defect chalcopyrite MnGa₂S₄, (100) slab, terminated by a half-occupied layer of S over a half-occupied layer of S and MnGa₂ by r2SCAN → moment within spheres of topmost atoms (Mn) 4.10 μB
chalcopyrite MgGeP₂, Sb on the Ge site (SbGe) by r²SCAN with HSE06 band edges → emission width at 300 K (hole capture at charge 0) 0.35 eV
pseudowollastonite-type BaGeO₃, O vacancy (VO), at (0.22, 0.41, 0.39), Wyckoff 8f, defect E_form minimized over allowed chemical potentials by r²SCAN with HSE06 band edges (remark: further charges may be stable) → formation energy with Fermi level at valence band top (charge +2) -2.71 eV, formation energy with Fermi level at valence band top (charge +1) -1.58 eV, formation energy with Fermi level at valence band top (charge 0) 0.45 eV
MgCN2 [P63/mmc], interstitial H by HSE06 → transition level above valence band (+1/-1) 2.53 eV, transition level below conduction band (+1/-1) 2.44 eV